{"compound": "Sc3SiSe2", "space_group": "C2/c", "method": "r2SCAN", "density ρ [g/cm³]": 4.33, "energy above the convex hull of competing phases [meV atom⁻¹]": -4, "cohesive energy (E_coh) [eV per atom]": 5.18, "density of states at the Fermi level [per eV per atom]": 0.32}
{"compound": "Ba4IrIn intermetallic", "space_group": "C2/c", "method": "r2SCAN", "density ρ [g/cm³]": 5.97, "energy above the convex hull of competing phases [meV atom⁻¹]": 42, "cohesive energy (E_coh) [eV per atom]": 3.25, "density of states at the Fermi level [per eV per atom]": 0.48}
{"compound": "thallium copper oxide (Tl3Cu5O4)", "space_group": "P21/c", "method": "r2SCAN+U", "density ρ [g/cm³]": 7.60, "energy above the convex hull of competing phases [meV atom⁻¹]": 33}
{"compound": "Hg2GeS2", "space_group": "P-4m2", "method": "r2SCAN+rVV10", "density ρ [g/cm³]": 7.21, "cohesive energy (E_coh) [eV per atom]": 2.52}